Computed values

PtPdNiGa (space group Pmmm) was studied in OFR2, where its average volume per atom equals 13.4 A^3/atom.
Within rVV10, C2Cl4N3As (space group Cmcm) is found to have an average volume per atom of 19.7 A^3/atom.
BaIrPb intermetallic (space group P4/nmm, no. 129) (at 8 GPa) was studied in DFT (LDA), where its average volume per atom equals 24.5 A^3/atom.
Within DFT-PBEsol, Ba2MgF6 (barium magnesium fluoride) (space group I4/mmm, no. 139) is found to have an average volume per atom of 14.7 A^3/atom.